RPBE ΔSCF on r2SCAN+rVV10 geometries gives a surface Mo atom (bonded to 2 O and 10 Mo, and to O and C of the adsorbate; 1.1 Å below the adsorbate-free surface's top heavy atom) beside reacted tricarbonyl(2,3-dimethylbutadiene)ruthenium (split into C8H10O2Ru (on Mo and O) and CO (on Mo)) on Mo(110)-(2×1) with 0.5 ML of O in threefold hollow sites (adsorbate coverage of 0.89 per nm²) (remark: its lab check passed, but had no case like this; other products may be lower) a Mo 3d5/2 core-electron binding energy (CEBE) from EF on a scale anchored to one measured line of 228.37 eV and a binding energy offset of the molybdenum 3d5/2 photoemission peak from the substrate's own peak of 0.47 eV.